Relaxed structures from a DFT study of the In vacancy at the P core of the 90° Shockley partial in InP (F-43m)

They can include metastable forms and reference structures, such as a clean host or a free molecule. Learned potentials proposed many of the starting structures, and made any amorphous part.

The defect in the dipole's cell (In287P288, charge -1, net moment 2 μB), relaxed in r2SCAN:
575
Lattice="20.4103 -20.5032 0.021 22.9027 20.5032 -0.0398 0 0 16.707" pbc="T T T"
P 11.416 -10.666 0.013
P 28.31 -7.258 0.002
In 8.952 -6.379 0.012
In 23.549 -6.396 -0.001
In 30.711 -6.388 0.029
P 30.791 -3.855 0.029
P 37.666 -3.908 0.017
P 8.861 -3.81 0.013
In 3.958 -2.987 0.008
In 26.1 -2.949 -0.004
In 1.109 0.425 0.007
In 29.215 0.356 0.014
P 22.077 2.989 -0.013
P 36.882 2.96 0.001
In 17.377 3.905 -0.01
In 24.515 3.854 -0.008
P 31.89 6.349 0.02
P 17.431 6.444 0.003
P 24.609 6.414 -0.008
In 27.044 7.245 0.003
In 34.303 7.243 -0.011
In 19.834 7.285 -0.006
P 12.649 9.812 -0.008
P 19.837 9.833 0.004
P 27.058 9.815 -0.009
In 15.038 10.672 0.039
In 22.237 10.694 -0.01
In 29.481 10.667 0.005
P 29.443 13.241 -0.018
P 22.178 13.251 -0.014
In 17.373 14.057 0.002
In 24.583 14.098 -0.022
In 19.611 17.506 -0.027
P 3.547 -0.445 0.075
In 8.25 0.432 0.054
In 14.643 0.635 0.145
P 14.987 13.21 0.106
In 31.97 3.746 0.182
In 33.152 -2.861 0.322
P 33.747 -0.419 1.08
In 11.941 0.63 1.619
P 35.925 -0.598 1.703
P 12.739 -3.747 1.937
In 12.663 -6.337 2.031
P 30.37 -0.559 2.03
In 25.414 0.427 2.001
In 40.83 0.442 2.05
P 11.421 3.085 2.023
In 6.751 3.906 2.039
In 9.059 7.306 2.029
In 23.213 17.512 2.049
P 17.626 -17.508 2.085
In 20.026 -16.655 2.095
P 19.915 -14.098 2.091
P 27.086 -14.056 2.069
In 15.042 -13.253 2.092
In 22.315 -13.244 2.092
P 15.049 -10.671 2.089
P 22.285 -10.688 2.086
P 29.451 -10.666 2.077
In 31.857 -9.86 2.091
In 10.21 -9.788 2.111
In 17.47 -9.824 2.092
In 24.682 -9.82 2.088
P 17.521 -7.254 2.095
P 24.717 -7.272 2.084
P 31.837 -7.339 2.102
P 10.223 -7.191 2.099
In 19.949 -6.408 2.089
In 27.12 -6.418 2.085
P 27.209 -3.88 2.07
P 5.225 -3.822 2.106
P 20.096 -3.846 2.091
In 36.437 -3.091 2.102
In 15.252 -2.971 2.053
In 22.529 -2.97 2.078
In 7.643 -2.927 2.138
In 29.579 -2.943 2.075
P 15.838 -0.454 2.11
P 22.944 -0.431 2.056
In 4.8 0.431 2.132
In 18.25 0.441 2.076
P 33.16 2.676 2.143
P 4.4 2.974 2.072
P 18.498 2.989 2.078
P 25.73 2.981 2.06
In 28.223 3.781 2.067
In 35.449 3.77 2.057
In 20.912 3.857 2.076
In 13.789 3.98 2.077
P 21.006 6.412 2.082
P 28.261 6.366 2.078
P 35.541 6.371 2.057
P 13.841 6.498 2.084
In 30.709 7.198 2.131
In 16.251 7.29 2.093
In 23.419 7.275 2.08
P 16.243 9.826 2.116
P 23.438 9.836 2.08
P 30.706 9.798 2.091
In 18.636 10.682 2.093
In 25.855 10.686 2.079
P 18.577 13.227 2.094
P 25.812 13.252 2.07
In 20.961 14.098 2.076
In 28.227 14.115 2.074
P 20.828 16.651 2.059
P 22.846 20.06 2.053
In 34.196 -6.44 2.23
P 7.274 -0.379 2.252
P 34.085 -3.923 2.432
P 12.36 -0.462 3.902
In 28.989 0.348 3.937
In 36.977 0.432 3.922
In 26.099 -2.972 4.15
In 11.615 -2.938 4.092
P 26.51 -0.446 4.112
P 39.521 -0.422 4.055
P 14.934 2.993 4.128
P 36.833 2.99 4.107
P 7.874 3.103 4.15
In 24.529 3.842 4.144
In 39.259 3.822 4.121
In 10.244 3.976 4.136
P 10.257 6.503 4.12
In 34.295 7.21 4.146
P 24.438 16.649 4.141
In 19.605 17.549 4.126
P 21.236 -17.523 4.18
In 23.627 -16.662 4.186
P 16.28 -14.11 4.174
P 23.511 -14.109 4.18
In 18.691 -13.257 4.178
In 25.898 -13.243 4.175
P 11.418 -10.69 4.191
P 18.678 -10.691 4.175
P 25.856 -10.697 4.175
In 28.251 -9.853 4.17
In 13.828 -9.791 4.169
In 21.089 -9.835 4.175
P 21.139 -7.275 4.172
P 28.251 -7.324 4.176
P 13.859 -7.197 4.151
In 30.659 -6.533 4.192
In 16.307 -6.382 4.177
In 23.548 -6.402 4.169
In 9.021 -6.267 4.191
P 30.599 -4.037 4.155
P 37.675 -3.883 4.187
P 16.423 -3.807 4.181
P 23.683 -3.849 4.164
P 9.053 -3.65 4.199
In 3.936 -2.995 4.184
In 18.898 -2.98 4.171
P 3.571 -0.445 4.187
P 19.326 -0.438 4.202
In 1.146 0.428 4.157
In 14.728 0.439 4.21
In 21.784 0.435 4.16
P 29.415 2.899 4.16
P 22.086 2.986 4.16
In 31.973 3.594 4.172
In 17.33 3.859 4.163
P 31.902 6.258 4.213
P 17.412 6.408 4.178
P 24.621 6.41 4.16
In 12.651 7.324 4.17
In 19.816 7.264 4.17
In 27.056 7.252 4.157
P 12.64 9.849 4.175
P 19.828 9.816 4.175
P 27.082 9.832 4.161
In 15.046 10.656 4.207
In 22.228 10.683 4.167
In 29.507 10.706 4.168
P 22.172 13.239 4.161
P 29.504 13.298 4.156
In 17.375 14.075 4.183
In 24.575 14.091 4.154
P 15.008 13.184 4.254
In 8.346 0.59 4.397
In 32.837 -2.947 4.512
P 32.124 -0.524 5.153
In 10.847 0.62 5.63
P 30.093 -0.665 6.02
P 36.099 -0.484 6.127
In 40.796 0.428 6.13
P 20.098 -3.851 6.25
P 22.947 -0.439 6.244
In 25.39 0.441 6.207
P 25.711 2.99 6.24
P 11.433 3.055 6.175
In 20.906 3.847 6.246
In 28.185 3.806 6.204
In 13.806 3.906 6.203
P 13.838 6.444 6.238
P 28.248 6.382 6.249
P 35.553 6.385 6.24
In 9.062 7.301 6.224
In 23.418 7.263 6.246
In 25.851 10.67 6.246
P 25.802 13.235 6.24
In 20.961 14.105 6.243
In 28.215 14.091 6.237
P 20.82 16.661 6.215
In 23.208 17.522 6.224
P 22.848 20.073 6.192
P 17.6 -17.518 6.252
In 20.01 -16.67 6.264
P 19.904 -14.109 6.269
P 27.086 -14.061 6.278
In 22.306 -13.256 6.269
In 15.058 -13.245 6.259
P 15.051 -10.669 6.253
P 22.275 -10.698 6.267
P 29.451 -10.667 6.263
In 10.211 -9.794 6.274
In 17.473 -9.827 6.259
In 24.672 -9.832 6.26
In 31.853 -9.847 6.289
P 17.525 -7.26 6.252
P 24.697 -7.285 6.263
P 31.842 -7.321 6.299
P 10.225 -7.196 6.276
In 27.1 -6.45 6.263
In 19.952 -6.411 6.257
In 12.662 -6.334 6.261
P 5.201 -3.853 6.263
P 27.154 -3.911 6.265
P 12.734 -3.738 6.268
In 29.553 -3.143 6.255
In 15.236 -2.953 6.295
In 22.532 -2.977 6.251
In 36.47 -3.024 6.26
In 7.608 -2.943 6.267
In 4.649 0.427 6.317
In 18.148 0.438 6.294
P 4.389 2.981 6.263
P 18.483 2.981 6.253
In 35.626 3.806 6.254
In 6.75 3.898 6.264
P 21.002 6.405 6.256
In 30.694 7.208 6.256
In 16.237 7.278 6.265
P 16.238 9.817 6.293
P 23.434 9.825 6.252
P 30.703 9.805 6.257
In 18.634 10.669 6.262
P 18.583 13.214 6.259
In 34.229 -6.482 6.362
P 7.037 -0.44 6.353
P 15.673 -0.406 6.397
P 33.23 2.897 6.405
P 34.152 -3.957 6.453
In 33.76 0.375 6.83
P 10.697 -0.424 8.041
In 29.115 0.398 8.193
In 37.34 0.397 8.156
In 13.835 -9.827 8.347
In 28.276 -9.803 8.348
P 13.889 -7.247 8.326
In 16.328 -6.417 8.347
P 16.476 -3.853 8.343
P 37.674 -3.917 8.341
P 23.68 -3.84 8.35
In 18.928 -2.998 8.346
In 26.095 -2.959 8.347
In 11.283 -2.94 8.268
P 19.357 -0.459 8.336
P 26.605 -0.434 8.271
P 39.745 -0.45 8.278
In 21.781 0.439 8.32
P 36.88 2.934 8.338
P 7.943 2.991 8.331
P 22.08 2.987 8.336
P 29.393 2.95 8.31
P 14.959 3.139 8.335
In 39.284 3.838 8.32
In 10.286 3.926 8.266
In 17.378 3.906 8.342
In 24.518 3.852 8.325
P 24.608 6.412 8.34
P 10.259 6.46 8.303
In 27.043 7.242 8.337
In 34.304 7.218 8.331
In 12.657 7.28 8.327
In 19.834 7.286 8.345
P 12.649 9.81 8.34
P 27.057 9.812 8.34
In 22.236 10.693 8.34
In 29.481 10.66 8.345
P 29.443 13.235 8.332
P 22.175 13.251 8.333
In 17.381 14.046 8.346
In 24.581 14.097 8.328
P 24.45 16.656 8.311
In 19.62 17.498 8.316
P 21.223 -17.524 8.355
In 23.611 -16.658 8.365
P 16.278 -14.1 8.356
P 23.513 -14.1 8.358
In 18.693 -13.249 8.358
In 25.891 -13.195 8.35
P 11.412 -10.688 8.369
P 18.673 -10.683 8.354
P 25.875 -10.651 8.351
In 21.086 -9.829 8.354
P 21.133 -7.267 8.353
P 28.304 -7.258 8.355
In 8.951 -6.382 8.365
In 23.544 -6.399 8.352
In 30.709 -6.416 8.381
P 30.78 -3.866 8.374
P 8.86 -3.812 8.367
In 3.955 -2.988 8.359
P 3.545 -0.446 8.425
In 1.107 0.424 8.352
In 8.247 0.431 8.408
In 31.884 3.744 8.42
P 31.881 6.337 8.374
P 17.43 6.446 8.353
P 19.835 9.835 8.353
In 15.042 10.657 8.384
P 14.996 13.194 8.439
In 14.643 0.635 8.497
In 33.191 -3.071 8.631
P 33.951 -0.617 9.291
In 11.941 0.63 9.97
P 36.027 -0.631 10.115
P 12.738 -3.75 10.29
P 17.631 -17.51 10.439
In 20.034 -16.654 10.448
P 19.915 -14.098 10.444
P 27.086 -14.057 10.423
In 15.02 -13.291 10.447
In 22.316 -13.242 10.445
P 15.033 -10.702 10.443
P 22.287 -10.685 10.44
P 29.45 -10.669 10.432
In 31.86 -9.877 10.445
In 17.457 -9.841 10.445
In 24.685 -9.815 10.442
P 17.513 -7.268 10.449
P 24.721 -7.264 10.438
In 19.942 -6.416 10.443
In 27.125 -6.41 10.44
In 12.661 -6.34 10.383
P 20.09 -3.852 10.447
P 27.226 -3.858 10.432
In 15.251 -2.972 10.405
In 22.522 -2.973 10.435
P 30.04 -0.495 10.378
P 22.929 -0.431 10.413
In 18.252 0.442 10.426
In 25.384 0.442 10.352
In 40.848 0.442 10.392
P 4.399 2.974 10.425
P 18.5 2.99 10.43
P 25.711 2.989 10.415
P 11.421 3.084 10.376
In 35.531 3.691 10.425
In 28.187 3.802 10.422
In 6.75 3.905 10.392
In 20.914 3.858 10.427
In 13.79 3.979 10.429
P 35.504 6.301 10.415
P 21.006 6.413 10.434
P 28.245 6.378 10.431
P 13.842 6.497 10.437
In 9.059 7.303 10.383
In 16.252 7.289 10.447
In 23.419 7.274 10.43
P 23.436 9.836 10.431
P 30.701 9.804 10.44
In 18.637 10.678 10.445
In 25.853 10.683 10.429
P 18.578 13.225 10.446
P 25.81 13.25 10.42
In 20.965 14.092 10.427
In 28.225 14.113 10.422
P 20.83 16.645 10.408
In 23.216 17.508 10.401
P 22.857 20.057 10.404
In 10.209 -9.793 10.461
P 31.845 -7.352 10.455
P 10.222 -7.196 10.452
P 5.223 -3.823 10.457
In 36.507 -3.145 10.464
In 29.634 -3.032 10.458
In 7.64 -2.928 10.49
P 15.84 -0.455 10.462
In 4.798 0.43 10.484
In 30.685 7.211 10.47
P 16.243 9.825 10.47
In 34.225 -6.516 10.583
P 7.271 -0.38 10.605
P 33.024 2.875 10.588
P 34.154 -3.991 10.769
In 32.358 0.395 11.032
P 12.361 -0.462 12.252
In 11.614 -2.938 12.444
P 39.575 -0.436 12.414
In 28.847 0.411 12.431
In 37.076 0.418 12.361
P 21.24 -17.523 12.534
In 23.631 -16.661 12.539
P 16.276 -14.112 12.53
P 23.513 -14.108 12.533
In 18.691 -13.257 12.531
In 25.9 -13.241 12.528
P 11.416 -10.694 12.543
P 18.677 -10.692 12.529
P 25.857 -10.694 12.528
In 28.252 -9.853 12.525
In 13.828 -9.795 12.523
In 21.089 -9.835 12.529
P 21.14 -7.275 12.526
P 28.25 -7.32 12.531
P 13.857 -7.201 12.503
In 16.305 -6.385 12.53
In 23.549 -6.401 12.526
In 9.019 -6.266 12.542
P 30.64 -4.058 12.535
P 16.419 -3.81 12.534
P 23.685 -3.846 12.52
P 9.052 -3.649 12.55
In 3.936 -2.997 12.537
In 18.893 -2.98 12.525
In 26.102 -2.981 12.522
P 3.575 -0.447 12.541
P 26.44 -0.437 12.49
In 1.151 0.429 12.51
In 21.775 0.439 12.519
P 29.365 2.939 12.54
P 14.935 2.994 12.481
P 22.082 2.988 12.515
P 36.852 2.966 12.496
P 7.874 3.102 12.503
In 24.521 3.849 12.511
In 39.281 3.825 12.48
In 17.331 3.859 12.516
In 10.244 3.975 12.488
P 17.412 6.409 12.533
P 24.616 6.415 12.516
P 10.257 6.502 12.473
In 34.307 7.209 12.515
In 12.652 7.319 12.524
In 19.817 7.265 12.524
In 27.05 7.256 12.523
P 12.643 9.844 12.531
P 19.827 9.816 12.53
P 27.078 9.834 12.515
In 22.228 10.681 12.522
In 29.5 10.713 12.52
P 22.171 13.238 12.516
P 29.501 13.303 12.506
In 17.387 14.058 12.546
In 24.575 14.089 12.508
P 24.437 16.647 12.495
In 19.626 17.529 12.491
In 30.665 -6.57 12.55
P 37.695 -3.9 12.572
P 19.32 -0.439 12.555
In 14.729 0.439 12.561
P 31.877 6.337 12.585
In 15.051 10.643 12.57
P 15.018 13.171 12.632
In 8.345 0.589 12.749
In 31.875 3.745 12.7
In 32.93 -3.105 12.867
P 32.258 -0.623 13.503
In 10.848 0.619 13.981
P 30.185 -0.621 14.345
P 36.107 -0.493 14.493
In 40.817 0.431 14.506
P 11.433 3.054 14.528
P 22.862 20.072 14.55
P 17.61 -17.517 14.611
In 20.018 -16.666 14.618
P 19.909 -14.106 14.62
P 27.087 -14.061 14.631
In 22.311 -13.251 14.621
In 15.06 -13.244 14.622
P 15.052 -10.668 14.607
P 22.282 -10.692 14.619
P 29.453 -10.668 14.616
In 31.856 -9.85 14.645
In 10.211 -9.786 14.629
In 17.474 -9.826 14.615
In 24.679 -9.822 14.614
P 17.526 -7.259 14.605
P 24.711 -7.273 14.616
P 10.224 -7.19 14.626
In 19.952 -6.411 14.611
In 27.115 -6.431 14.625
In 12.663 -6.332 14.613
P 5.201 -3.852 14.617
P 20.095 -3.851 14.602
P 27.194 -3.887 14.62
P 12.733 -3.736 14.62
In 29.602 -3.115 14.625
In 15.235 -2.952 14.648
In 22.527 -2.977 14.608
In 36.473 -3.03 14.64
In 7.608 -2.942 14.621
P 22.931 -0.437 14.605
In 18.145 0.439 14.649
In 25.366 0.451 14.616
P 4.39 2.981 14.617
P 18.482 2.982 14.608
P 25.7 2.997 14.608
In 20.904 3.848 14.604
In 28.173 3.81 14.638
In 35.62 3.807 14.634
In 6.751 3.898 14.618
In 13.806 3.906 14.557
P 13.838 6.444 14.593
P 21.001 6.406 14.611
P 28.241 6.388 14.616
P 35.553 6.386 14.604
In 9.063 7.301 14.577
In 16.237 7.277 14.623
In 23.417 7.265 14.607
P 23.434 9.826 14.608
P 30.697 9.831 14.614
In 18.635 10.667 14.621
In 25.851 10.671 14.605
P 18.585 13.211 14.628
P 25.802 13.236 14.595
In 20.965 14.101 14.604
In 28.215 14.092 14.592
P 20.827 16.657 14.586
In 23.214 17.52 14.583
P 31.845 -7.326 14.66
In 34.227 -6.474 14.735
P 7.038 -0.439 14.707
P 15.67 -0.405 14.75
In 4.65 0.427 14.672
In 30.674 7.245 14.658
P 16.238 9.817 14.659
P 33.218 2.904 14.773
P 34.156 -3.951 14.893
In 33.811 0.4 15.311
P 10.701 -0.423 16.394
In 37.33 0.417 16.534
In 11.284 -2.938 16.622
P 26.647 -0.435 16.62
P 39.738 -0.444 16.634
In 10.287 3.927 16.619
P 21.224 -17.523 16.711
In 23.612 -16.657 16.719
P 16.29 -14.09 16.711
P 23.514 -14.099 16.711
In 18.7 -13.243 16.71
In 25.891 -13.194 16.703
P 18.679 -10.677 16.708
P 25.877 -10.651 16.704
In 13.839 -9.815 16.701
In 21.091 -9.825 16.707
In 28.278 -9.799 16.7
P 21.137 -7.264 16.704
P 13.892 -7.237 16.678
In 16.331 -6.411 16.7
P 16.476 -3.848 16.696
P 23.685 -3.839 16.696
In 18.929 -2.996 16.7
P 19.352 -0.458 16.692
In 21.775 0.44 16.686
P 29.449 2.933 16.676
P 7.944 2.991 16.684
P 14.957 3.139 16.689
In 39.278 3.845 16.671
P 10.26 6.461 16.657
In 12.657 7.283 16.682
P 24.453 16.657 16.67
